{"compound": "amorphous InGaZnO₄ generated with a cooling rate of 270 K/ps", "system": "metal atom (of those within 4 Å) whose 1s level changes most at an O vacancy (charge +2)", "method": "HSE06 ΔSCF on r²SCAN geometries", "remark": "not checked against measurements; a learned potential made the glass; without the cell's charged background, about 0.2 eV higher per unit of positive charge; some sites aren't minima in HSE06; some sites include a lasting rearrangement of the glass", "In 3d binding energy minus its mean value in the defect-free film (averaged over 13 In sites) [eV]": 0.48, "In 3d CLS (min. of 13 In sites, site BE minus average In BE in the defect-free film) [eV]": 0.02, "shift in In 3d core-electron binding energy (ΔCEBE) from the In average of the film without defects, maximum of 13 indium sites [eV]": 0.88, "mean In 3d core-level binding-energy shift over the 4 sites bonded to 4 O (relative to the In mean in the defect-free film) [eV]": 0.70, "mean In 3d core-level binding-energy shift over the 7 sites bonded to 5 O (relative to the In mean in the defect-free film) [eV]": 0.36}
{"compound": "alpha-quartz silicon(IV) oxide", "space_group": "P3₂21, no. 154", "system": "gold replacing silicon, M_tot = 2 μ_B at q = +1, M_tot = 1 μ_B at q = 0", "method": "HISS", "remark": "such values missed their lab check", "vertical emission energy for radiative capture of an electron by the defect in charge state +1 [eV]": 6.58, "vertical optical transition energy for electron ionization at q = 0 [eV]": 8.80, "classical (Franck-Condon) emission energy for radiative hole capture at charge 0 [eV]": 0.17, "vertical absorption energy for exciting a valence band electron to the defect at charge +1 [eV]": 2.40}